Calculated properties

Q: What does r2SCAN meta-GGA give for the (13-1) surface of Zn2GeAs3 (space group Cc) (ending in half a plane of As over Zn2Ge)?
A: The surface energy γ̄ (mean of top and bottom surfaces) is 0.61 J/m2 and the isotropic part of the mean tensile surface stress is -0.4 N/m.